Computed values

formula & symmetry & system & measured & method & calculated band gap [eV] \\
\hline
Hf2SnSb3 & P-4m2 & - & - & BEEF-vdW & 0.00 \\
orthorhombic Al₄AsBi₃ & Pmm2 & - & - & HSE06 & 0.43 \\
tetragonal CuSrO₂ & - & under uniaxial strain of +3.6% in the [110] direction & unstrained CuSrO2 (phase not stated): optical gap 1.8 eV (charge-transfer gap) & PBEsol & 0.00 \\
monoclinic Cd₂CaCs₂S₄ & C2/m & under uniaxial strain of +2.4% in the [100] direction, other dimensions fixed & - & HISS+SOC & 3.43 \\
monoclinic GeS₂ & P2₁/c & - & GeS2 (amorphous, glass): optical gap 3.2 eV (approximate) & PBE0 & 4.14 \\
ScHfTi2O4 & P2/m & - & - & MS2 & 0.00 \\
monoclinic In₂CuAg₃ & Pm & [001], [010] shear strain component = +0.75% & - & HSE06 & 0.00 \\
Li6PO5I & F-43m & - & - & HSE06 & 6.86 \\
trigonal LaSr & P3̄m1 & - & - & WC & 0.00 \\
rhombohedral CaCN₂ & R3̄m & - & - & HSE06 & 4.75 \\
tetragonal GaInMn₂ & P4/mmm & - & - & PBEsol & 0.00 \\
cubic HfMgF₆ & Fm3̄m & - & - & HSE06 & 9.73 \\
orthorhombic Ni₅Zr & Cmmm & under uniaxial strain of +1.6% in the [010] direction, other dimensions fixed & unstrained Ni5Zr (AuBe5 type, F-43m): band gap 0 eV (a metal, no gap) & HISS & 0.00 \\
Ti2TaAl3 & P2/m & - & - & r²SCAN+SOC & 0.00 \\
Y2Fe4Si3Ge & Amm2 & +1.2% biaxial strain in the (001) plane & - & HSE06 & 0.00 \\
tetragonal Al₅CuLa & P4/mmm & - & - & HSE06 & 0.00 \\